Computed values

[r²SCAN-L] Sc8Ir4ZnIn [C2/m] (remark: doubtful: it includes the strain energy of another functional's geometry): ΔH_mix relative to Sc4Ir2In (R-3m) and Sc4Ir2Zn (R-3m) = 6.316 meV atom⁻¹